At the DFT-LDA level, KIn2CP (P4mm, no. 99) ((110) plane strained biaxially by -0.75%) (remark: doubtful: it relaxed to a cell whose proportions differ from the given one's by over 8%) shows a volume per atom of 24 Å3/atom.

At the PET-OMat-S (machine-learned potential) level, CsSnI2Br perovskite (P4/mmm) (+1% uniaxial strain along [100]) shows a volume per atom of 47 Å3/atom.